Simulation summary

Task: estimate the HSE12s result for Y2ZrN3 (P-3m1) (at 4 GPa).
Answer: volume 13.1 Å³/atom